{"formula": "Co4PtCu", "sg": "P-6", "xc": "DFT-LDA", "density of electronic states g(E) within roughly 0.2 eV on either side of the Fermi level [states/eV per atom]": 0.906, "spin polarisation of the electronic states near the Fermi level [%]": -65.37, "shear modulus (VRH average) [GPa]": 97.16, "Hill-averaged Young's modulus [GPa]": 258.8, "elastic tensor component C11 [GPa]": 401.9, "elastic tensor component C12 [GPa]": 219.6}
{"formula": "intermetallic AgCu₃Zn₄", "sg": "P4/mmm, No. 123", "case": "+1.5% strain along the [001] axis, no transverse cell relaxation", "xc": "DFT (PBEsol)", "density of electronic states g(E) within roughly 0.2 eV on either side of the Fermi level [states/eV per atom]": 0.260, "strain-induced change in total energy [meV atom⁻¹]": 1.225, "σ_uniaxial (tensile > 0) [GPa]": 1.900}
{"formula": "intermetallic SmCoGa", "sg": "P4/nmm, No. 129", "xc": "DFT (PBEsol)", "density of electronic states g(E) within roughly 0.2 eV on either side of the Fermi level [states/eV per atom]": 3.976, "spin polarisation of the electronic states near the Fermi level [%]": 90.92, "maximum spin magnetic moment on a single atom [μB]": 5.494}
{"formula": "intermetallic Ni₃Sn₄", "sg": "C2/m, No. 12", "case": "-1.2% [100] uniaxial strain", "xc": "SG4", "remark": "doubtful: the average over energy may be far from the value at the Fermi level itself, and can even change the other way", "density of electronic states g(E) within roughly 0.2 eV on either side of the Fermi level [states/eV per atom]": 0.409}
{"formula": "omega-titanium", "case": "+3.6% [112̄0]/[11̄00] shear strain", "xc": "r2SCAN meta-GGA", "density of electronic states g(E) within roughly 0.2 eV on either side of the Fermi level [states/eV per atom]": 0.852, "average Fermi velocity [10⁵ m/s]": 2.193, "strain-induced change in total energy [meV atom⁻¹]": 4.454, "τ [GPa]": 2.285}
{"formula": "BaAgZn6", "sg": "P4/mmm", "xc": "SOGGA11", "density of electronic states g(E) within roughly 0.2 eV on either side of the Fermi level [states/eV per atom]": 0.512}
{"formula": "intermetallic Zr₅Rh₄Co", "sg": "P4/mmm, No. 123", "xc": "r2SCAN meta-GGA", "density of electronic states g(E) within roughly 0.2 eV on either side of the Fermi level [states/eV per atom]": 0.898}
{"formula": "Cr3Ge", "sg": "Pm-3n", "xc": "SCAN", "density of electronic states g(E) within roughly 0.2 eV on either side of the Fermi level [states/eV per atom]": 0.701}
{"formula": "intermetallic Hf₃Pb", "sg": "Cmcm, No. 63", "xc": "r2SCAN meta-GGA", "density of electronic states g(E) within roughly 0.2 eV on either side of the Fermi level [states/eV per atom]": 0.727}
{"formula": "intermetallic AuAg₂Sn₄", "sg": "C2/m, No. 12", "xc": "HSE06 hybrid DFT", "density of electronic states g(E) within roughly 0.2 eV on either side of the Fermi level [states/eV per atom]": 0.332}
{"formula": "Ti6CoAg", "sg": "I4/mmm", "xc": "r2SCAN+rVV10", "density of electronic states g(E) within roughly 0.2 eV on either side of the Fermi level [states/eV per atom]": 1.037}
{"formula": "hafnium indium telluride (Hf₂InTe₄)", "sg": "P2/m, No. 10", "xc": "DFT (PBEsol)", "density of electronic states g(E) within roughly 0.2 eV on either side of the Fermi level [states/eV per atom]": 0.417, "shear modulus (VRH average) [GPa]": 18.21, "Hill-averaged Young's modulus [GPa]": 45.02, "Poisson's ratio (Voigt–Reuss–Hill average)": 0.236, "longitudinal sound velocity v_l (polycrystalline) [km/s]": 2.681, "transverse acoustic velocity v_T in polycrystalline form [km/s]": 1.575}